First-principles data

At the transition-state theory on HSE06-D3(BJ)//r2SCAN+rVV10 level, the reaction SiH2* → SiH* + H* (decomposition of an adsorbed fragment; the group's H moves to a surface Si atom that is bonded to its site) bridging neighbouring atoms of two dimers in one row (Si and Ge) on (001)-(2×1) surface of Si, clean away from the reaction site (surface cell area 2.36 nm²) (remark: r2SCAN+rVV10 missed its lab check on barriers; a state with two lone dangling bonds may have a lower, spin-polarized form) shows a log10 of the rate coefficient for crossing the barrier, in s⁻¹, at 400 °C of 6.0, a log10 of the rate coefficient for crossing the barrier, in s⁻¹, at 600 °C of 7.7, a log10 of the rate coefficient for crossing the barrier, in s⁻¹, at 800 °C of 8.7 and a log10 of the rate coefficient for crossing the barrier, in s⁻¹, at 1000 °C of 9.4.
According to transition-state theory on HSE06-D3(BJ)//r2SCAN+rVV10, the reaction SiH3Cl(g) → SiH3* + Cl* (dissociative adsorption) at two neighbouring atoms of a step's edge (bare Si and bare Si) on otherwise hydrogen-covered silicon (001)-(2×1) surface with SB steps in the nonrebonded configuration (surface cell area 4.73 nm²) (remark: r2SCAN+rVV10 missed its lab check on barriers; a spin crossing wasn't calculated) has a log k (base 10, s⁻¹) referenced to the adsorbed state, T = 800 °C of 10.4 and a log k (base 10, s⁻¹) referenced to the adsorbed state, T = 1000 °C of 10.6.
According to transition-state theory on rev-vdW-DF2//r2SCAN+rVV10, the etch step (*Ge)GeI3 → *GeI + GeI2(g) (GeI2 leaving) on H-covered Ge(111) with one adatom bound to each topmost Ge (1.25 nm² supercell) (remark: r2SCAN+rVV10 missed its lab check on barriers) has a log10 rate constant for passage through the transition state (s⁻¹, T = 25 °C) of 0.7, a log10 rate constant for passage through the transition state (s⁻¹, T = 250 °C) of 5.9 and a log10 rate constant for passage through the transition state (s⁻¹, T = 600 °C) of 8.6.
According to transition-state theory on r2SCAN+rVV10, the etch step *RuO + *O → RuO2(g) (the Ru is an adatom, and takes O from the terrace) on Ru(0001) at a terrace loading of 8.9 O/nm² (surface unit cell of 1.01 nm²) (remark: not checked against measurements; the products lie above the transition state) has a log10 of the rate coefficient for barrier crossing in s⁻¹ at 25 °C of 4.7, a log10 of the rate coefficient for barrier crossing in s⁻¹ at 250 °C of 8.5 and a log10 of the rate coefficient for barrier crossing in s⁻¹ at 600 °C of 10.5.
According to transition-state theory on HSE06-D3(BJ)//r2SCAN+rVV10, the reaction H* + H* → H2(g) (recombinative desorption) at two bonded surface atoms (Ga-H and N-H) on otherwise clean GaN(10-10), with one In atom in the nearest like top site that isn't bonded to the site (1.32 nm² cell) (remark: r2SCAN+rVV10 missed its lab check on barriers) has a log10 of the rate coefficient for crossing the barrier, in s⁻¹, at 700 °C of 1.0, a log10 of the rate coefficient for crossing the barrier, in s⁻¹, at 900 °C of 3.1 and a log10 of the rate coefficient for crossing the barrier, in s⁻¹, at 1100 °C of 4.7.
According to transition-state theory on rev-vdW-DF2//r2SCAN+rVV10, the reaction CH3* + H* → CH2* + H2(g) (elimination from an adsorbed fragment; the group's H leaves with the other site's H) at two bonded surface atoms (Ga-CH3 and N-H) on otherwise bare GaN(10-10) (surface cell area 1.32 nm²) (remark: not checked against measurements) has a log10 of the rate coefficient for crossing the barrier, in s⁻¹, at 700 °C of -7.6, a log10 of the rate coefficient for crossing the barrier, in s⁻¹, at 900 °C of -4.0 and a log10 of the rate coefficient for crossing the barrier, in s⁻¹, at 1100 °C of -1.4.
At the transition-state theory on RPBE//r2SCAN+rVV10 level, the etch step *PtO + *O → PtO2(g) (the Pt is an adatom, and takes O from the terrace) on Pt(111) at a terrace loading of 8.4 O/nm² (surface unit cell of 1.07 nm²) (remark: not checked against measurements; the products lie above the transition state; the saddle may be that of another motion) shows a log10 of the rate coefficient for barrier crossing in s⁻¹ at 25 °C of 7.0, a log10 of the rate coefficient for barrier crossing in s⁻¹ at 250 °C of 9.5 and a log10 of the rate coefficient for barrier crossing in s⁻¹ at 600 °C of 10.9.
At the transition-state theory on rev-vdW-DF2//r2SCAN+rVV10 level, the etch step *Co + *I → CoI(g) (the Co is an adatom, and takes I from the terrace) on Co(0001) with 1.2 I per nm² on its terrace (0.84 nm² cell) (remark: not checked against measurements; a higher saddle may lie on the way; the products lie above the transition state) shows a log10 of the rate coefficient for barrier crossing in s⁻¹ at 25 °C of 9.5, a log10 of the rate coefficient for barrier crossing in s⁻¹ at 250 °C of 10.8 and a log10 of the rate coefficient for barrier crossing in s⁻¹ at 600 °C of 11.5.
At the transition-state theory on HSE06-D3(BJ)//r2SCAN+rVV10 with a ωB97M-V cluster correction level, the etch step (*N)2(*NH)Si(OCH3) + HF(g) + H2O(g) → (*N)2SiF(OCH3)···*NH2 + H2O(g) (HF adding across the Si-N back bond (to *NH), with H2O as the proton's relay) on β-Si3N4(0001) with 6.0 NH2 and 6.0 NH per nm² (1.50 nm² cell) (remark: r2SCAN+rVV10 missed its lab check on barriers; the products lie above the transition state) shows a decadic logarithm of the barrier-crossing rate constant in s⁻¹ from the adsorbed state at 25 °C of -7.5, a decadic logarithm of the barrier-crossing rate constant in s⁻¹ from the adsorbed state at 250 °C of 0.8 and a decadic logarithm of the barrier-crossing rate constant in s⁻¹ from the adsorbed state at 600 °C of 5.3.
According to transition-state theory on HSE06-D3(BJ)//r2SCAN+rVV10, the ligand transfer O* + COF2 → O-COF* + F*, which hands F to a top Zn atom (originally bonded to 3 O) on ZnO(10-10) (wurtzite, P6_3mc, bare surface) (surface unit cell of 1.34 nm²) (remark: not checked against measurements) has a common logarithm of the elementary-step rate constant in s⁻¹ at 150 °C, referenced to the adsorbed state of 9.6, a common logarithm of the elementary-step rate constant in s⁻¹ at 250 °C, referenced to the adsorbed state of 10.2 and a common logarithm of the elementary-step rate constant in s⁻¹ at 350 °C, referenced to the adsorbed state of 10.6.
At the transition-state theory on HSE06-D3(BJ)//r2SCAN+rVV10 level, the reaction SiH2Cl2(g) → SiH2Cl* + Cl* (dissociative adsorption) at the two atoms of one dimer (bare Si and bare Si) on otherwise H-covered Si(001)-2×1, with one Sb atom just under the site (2.36 nm² cell) (remark: r2SCAN+rVV10 missed its lab check on barriers) shows a log k (base 10, s⁻¹) referenced to the adsorbed state, T = 800 °C of 10.1 and a log k (base 10, s⁻¹) referenced to the adsorbed state, T = 1000 °C of 10.4.
According to transition-state theory on r2SCAN+rVV10, the reaction O-H* + O-Zr(NEtMe)3* → (O)2Zr(NEtMe)2* + HNEtMe (later ligand exchange; following O-H* + Zr(NEtMe)4 → O-Zr(NEtMe)3* + HNEtMe; the grafted Zr is bonded to two O of the surface) on hydroxylated m-ZrO2(-111) (4.5 bridging OH nm⁻²) (surface cell area 1.33 nm²) (remark: this method missed its lab check on barriers; the products lie above the transition state) has a log10 of the rate coefficient for crossing the barrier, in s⁻¹, at 100 °C of -0.8, a log10 of the rate coefficient for crossing the barrier, in s⁻¹, at 200 °C of 2.2, a log10 of the rate coefficient for crossing the barrier, in s⁻¹, at 300 °C of 4.1 and a log10 of the rate coefficient for crossing the barrier, in s⁻¹, at 400 °C of 5.5.
According to transition-state theory on r2SCAN+rVV10, the etch step *AlH + *H → AlH2(g) (the Al is an adatom, and takes H from the terrace) on Al(111) with 3.6 H per nm² on its terrace (1.10 nm² cell) (remark: not checked against measurements; the products lie above the transition state) has a log10 of the rate constant for crossing the barrier from the initial state, in s⁻¹, at 25 °C of 11.7.
According to transition-state theory on r2SCAN+rVV10, the reaction CH3* + H* → CH4(g) (recombinative desorption) at the two atoms of one dimer (In-CH3 and P-H) on otherwise clean mixed-dimer InP(001)-(2×4) surface (surface cell area 2.77 nm²) (remark: this method missed its lab check on barriers) has a log10 of the rate coefficient for crossing the barrier, in s⁻¹, at 400 °C of 1.6, a log10 of the rate coefficient for crossing the barrier, in s⁻¹, at 550 °C of 3.7 and a log10 of the rate coefficient for crossing the barrier, in s⁻¹, at 700 °C of 5.1.
According to transition-state theory on r2SCAN+rVV10, the etch step (*O)2Si(OH)2 + H2O(g) + H2O(g) → (*O)Si(OH)3 + *OH + H2O(g) (H2O breaking the Si-O back bond, with a second H2O as the proton's relay; once the site has reacted with 1 H2O) on hydroxylated α-cristobalite SiO2(101) with 4.9 single silanols per nm² (surface unit cell of 1.63 nm²) (remark: this method missed its lab check on barriers; a higher saddle may lie on the way) has a common logarithm of the elementary-step rate constant in s⁻¹ at 25 °C, referenced to the adsorbed state of -7.6, a common logarithm of the elementary-step rate constant in s⁻¹ at 250 °C, referenced to the adsorbed state of 0.7 and a common logarithm of the elementary-step rate constant in s⁻¹ at 600 °C, referenced to the adsorbed state of 5.1.
At the transition-state theory on r2SCAN+rVV10 level, the ligand transfer F* + AlCl(CH3)2 → Cl* + AlF(CH3)2, which hands Cl to a top Al atom (originally bonded to 2 O and 2 F) on fluorinated α-Al2O3(0001), with 10.2 F per nm² (1.37 nm² cell) (remark: this method missed its lab check on barriers; a higher saddle may lie on the way; a lower path may exist; the products lie above the transition state; the starting site has a lower form) shows a common logarithm of the elementary-step rate constant in s⁻¹ at 150 °C, referenced to the adsorbed state of 10.8, a common logarithm of the elementary-step rate constant in s⁻¹ at 250 °C, referenced to the adsorbed state of 11.1 and a common logarithm of the elementary-step rate constant in s⁻¹ at 350 °C, referenced to the adsorbed state of 11.3.